DFT results

Formula; Symmetry; Functional; Theoretical band gap [eV]
HfSnO4; P-3m1; PBE+D3(BJ); 2.24